optB86b-vdW on r2SCAN geometries predicts that the Rh_i defect in tantalum diboride (space group P6/mmm) (remark: not checked against measurements; it pushes an atom of B off its site) has a solution energy of Rh relative to bulk Rh of 5.58 eV.

PBEsol on r2SCAN geometries predicts that the Nb_Hf defect in hafnium(III) nitride (space group Fm-3m) (remark: not checked against measurements) has a dissolution energy of Nb with elemental bulk Nb and Hf as reference states of 1.27 eV.

PBEsol on r2SCAN geometries gives interstitial In in W2C (space group P-31m) (remark: not checked against measurements) a solution energy of In relative to bulk In of 7.71 eV.

r²SCAN gives interstitial W in amorphous W64B20N16 (relaxed from the largest voids, mean over sites) (remark: not checked against measurements; a learned potential made the glass) a solution energy referenced to bulk W of 0.75 eV.

PBEsol on rescaled r2SCAN geometries predicts that interstitial F in Ni2Al3 (space group P-3m1) (most stable site, F next to 2 Al, host Ni displaced off the lattice sites, F taken from HF with release of H2) (remark: not checked against measurements) has a solution energy without ZPE correction of 0.41 eV and a solution energy including r2SCAN zero-point energy of 0.35 eV.

r2SCAN+rVV10 gives one Kr atom in LaAlO3 in non-crystalline form (at one cell's lowest site, centred 2.52 Å from the nearest atom of the undisturbed glass, closest contact Kr to O 2.76 Å) (remark: not checked against measurements; a learned potential made the glass) a solution energy (relative to the free gas, negative if bound) of 1.26 eV and a change in zero-point energy on dissolution of 0.02 eV.

PBEsol on r2SCAN geometries predicts that an interstitial Y atom in a-SiOₓ (x = 1.5) (charge +2, Fermi level at mid-gap, mean over cells' lowest sites) (remark: not checked against measurements; the glass is a bond-switching model; the glass settled further in some cells; charge or spin leaves the guest in some cells) has a solution energy referenced to bulk Y of 1.43 eV and a dissolution energy with respect to a free Y atom of -3.18 eV.

DD-PBE0 on r2SCAN geometries gives an extra Ru atom in amorphous Y2O3 (charge +1, Fermi level at mid-gap, mean over cells' lowest sites) (remark: not checked against measurements; a learned potential made the glass; the glass settled further in some cells) a dissolution energy with respect to a free Ru atom of -3.18 eV.

PBEsol on rescaled r2SCAN geometries predicts that the Br_i defect in ruthenium monosilicide (space group Pm-3m) (most stable site, Br taken from Br2 gas) (remark: not checked against measurements; the small cell strains the interstitial, raising its energy) has a solution energy without ZPE correction of 10.28 eV and a solution energy including r2SCAN zero-point energy of 10.32 eV.

PBEsol on rescaled r2SCAN geometries gives the B_i defect in molybdenum mononitride (space group Pnma) (most stable site, B taken from α-rhombohedral B) (remark: not checked against measurements; the defect's cell may have distorted, which slightly raises its energy) a solution energy without ZPE correction of 3.50 eV.

r²SCAN gives interstitial Sb in amorphous Ni55W45 (relaxed from the largest voids, mean over sites) (remark: not checked against measurements; a learned potential made the glass) a solution energy referenced to bulk Sb of 0.80 eV and an E_sol at the TS of the minimum-barrier hop (vs. bulk Sb) of 2.68 eV.

r²SCAN predicts that oxygen trapped by the molybdenum vacancy in molybdenum monophosphide (space group P-6m2) (O next to 2 Mo and 4 P, including the vacancy's formation, O taken from H2O with release of H2, removed Mo referred to the pure element) (remark: not checked against measurements) has a solution energy without ZPE correction of 4.13 eV and a ZPE-corrected solution energy of 3.90 eV.

r2SCAN+rVV10 on rescaled r2SCAN geometries gives the Cl_i defect in molybdenum hemicarbide (space group Pbcn) (most stable site, Cl next to 6 Mo and 3 C, host C displaced off the lattice sites, Cl taken from Cl2 gas) (remark: not checked against measurements; the lowest interstitial has a host atom off its site, which may take a high barrier to reach; in the undisturbed crystal it would dissolve less, bind to vacancies more strongly and perhaps move faster) a solution energy without ZPE correction of 4.72 eV and a solution energy including r2SCAN zero-point energy of 4.77 eV.

r²SCAN predicts that the Fe_N defect in Ta5N6 (space group P63/mcm) (remark: not checked against measurements; the ideal crystal is unstable in this method) has a solution energy of Fe relative to bulk Fe and N2 of 3.40 eV.

r²SCAN gives the K_Si defect in nickel monosilicide (space group Pnma) (remark: not checked against measurements) a dissolution energy of K with elemental bulk K and Si as reference states of 4.63 eV.

PBE0-D3(BJ) on r2SCAN+rVV10 geometries predicts that one NH3 molecule in SiOₓ (amorphous, x = 1.5, cell formula Si44O66) (at one cell's lowest site, centred 2.34 Å from the nearest atom of the undisturbed glass, closest contact N to Si 2.04 Å) (remark: not checked against measurements; the glass is a bond-switching model) has a solution energy (relative to the free gas, negative if bound) of -0.66 eV.